Calculated properties

Task: estimate the DFT-HSE06 result for lithium metathiogermanate in #44.
Answer: calculated energy band gap 2.35 eV

Q: What does DFT (LDA) give for La₃Ga₃Al in #2?
A: The density of electronic states g(E) within roughly 0.4 eV on either side of the Fermi level is 0.726 states/eV per atom.

Q: What does DFT-PBEsol give for a V_Ag⁰ center (site 1 of 2) in Ag₂PbSnCl₆ in #146 (30 atoms/cell) (remark: doubtful: the moment doesn't fit the electron count, so bands are partly filled on this k-mesh)?
A: The calculated largest spacing between adjacent energy levels near the Fermi level is 2.185 eV and the calculated E_gap (HOMO-LUMO) is 0.000 eV.

Q: What does vdW-DF3-opt1 give for HfTaVC₂ in #160?
A: The density of electronic states g(E) within roughly 0.2 eV on either side of the Fermi level is 0.466 states/eV per atom.

Task: estimate the DFT-PBEsol result for a Pbᵢ⁰ center in Pb₃Sn₂S₄Se in #44 (30-atom simulation cell, with respect to the elemental phases).
Answer: E_f 2.21 eV

Q: What does TM give for the (11-20) surface of KCaBr3 in R-3 (7.6 Å film) (remark: doubtful: it includes the strain energy of another functional's geometry)?
A: The surface energy is 0.25 J/m^2.

Task: estimate the DFT-HSE06 result for a V_O⁰ center (site 3 of 3) in La₂MoO₆ in #14 (36-atom simulation cell, with respect to the elemental phases) (remark: doubtful: two programs disagree under PBEsol).
Answer: E_f 3.53 eV

Task: estimate the DFT-PBEsol result for the (112̄0) face of Ti₂Co₃Al₂ in #160 (4.1 Å thick film).
Answer: surface energy 1.95 J/m^2

Task: estimate the DFT-PBEsol result for the (100) surface of Sr2MnTeO6 in I4/m (5.6 Å film) (remark: not the ground state).
Answer: surface energy 0.40 J/m^2

Q: What does SG4 give for a (100) film of SrPd4Si4 (about 8 Å thick (on the ordered crystal's own axes), with Cu for the outermost Pd)?
A: The calculated energy band gap is 0.00 eV.

Q: What does DFT-r2SCAN give for Ga₃NPSb in #8?
A: The formation energy per atom is -0.21 eV per atom.

Q: What does r²SCAN+SOC give for the (110) face of TiNbVIr in #216 (8.7 Å thick film)?
A: The surface energy is 2.56 J/m^2.

Q: What does DFT-HSE06 give for a V_Y⁰ center in Y₃AlO₆ in #148 (40 atoms/cell)?
A: The calculated largest spacing between adjacent energy levels near the Fermi level is 3.933 eV, the calculated E_gap (HOMO-LUMO) is 1.244 eV, the net spin magnetisation per cell is 3 μ_B and the largest atomic spin magnetic moment is 0.619 μ_B.

Q: What does DFT-PBEsol give for a Ta_Zr center in NaZr₂AsTe₂ in #166 (substituted fraction x = 1/8)?
A: The substitution energy is 2.07 eV.

Task: estimate the MACE-MPA-0 (machine-learned potential) result for a Hf_W center in WMn₄Ru in #216 (substituted fraction x = 1/4).
Answer: substitution energy -0.40 eV

Task: estimate the DFT-r2SCAN result for a neutral Pd vacancy (site 1 of 5) in HfMnPd14 in P4/mmm (32-atom cell, from the pure elements) (remark: doubtful: it includes the strain energy of another functional's geometry).
Answer: E_f 1.31 eV

Q: What does PET-MAD-S 1.6 (machine-learned potential) give for a Ca_In⁰ center (5-fold site) in Ca₂Zn₄In₃Ga in #115 (30-atom simulation cell, with respect to the elemental phases)?
A: The E_f is 0.62 eV.

Task: estimate the DFT-PBEsol result for a Cdᵢ⁰ center in H₈CdCuO₄Cl₄ in #2 (36 atoms/cell).
Answer: net spin magnetisation per cell 0.000 μ_B and largest atomic spin magnetic moment 0.000 μ_B

Q: What does AM05 give for BeMg₂SeS₂ in #8?
A: The harmonic average of the effective mass of holes over crystal directions is 0.652 m0.

Task: estimate the r²SCAN+D3(BJ) result for a Nb_V center (next to 1 S and 5 Se) in Mo₂V₂S₅Se₃ in #6 (substituted fraction x = 1/4).
Answer: lattice parameter a 5.620 angstrom, b lattice parameter 3.238 angstrom, c lattice constant 12.31 angstrom, average distance from the dopant site to its 6 nearest neighbors 2.527 angstrom and relative change in volume per atom 1.693 %

Q: What does DFT (LDA) give for a V_P⁰ center (site 3 of 4) in In₃Al₃P₄Sb₂ in #1 (48-atom simulation cell, with respect to the elemental phases) (remark: doubtful: it includes the strain energy of another functional's geometry)?
A: The E_f is 3.08 eV.

Task: estimate the DFT-HSE06 result for the (010) face of Ga₂AlAs₃ in #9 (10.4 Å thick film).
Answer: mean nearest-neighbour (NN) spacing 2.421 angstrom, separation of the film's two opposite outermost atomic planes 8.629 angstrom and shortest interatomic distance 2.357 angstrom

Q: What does MS-PBEl give for a sheet of MoReSe₄ in #59 (1L nanosheet)?
A: The density of electronic states g(E) within roughly 0.2 eV on either side of the Fermi level is 0.452 states/eV per atom.

Task: estimate the DFT-HSE06 result for a neutral H interstitial in Pt8Cu in I4/mmm (27-atom cell, Pt-rich) (remark: doubtful: it includes the strain energy of another functional's geometry).
Answer: E_f 0.45 eV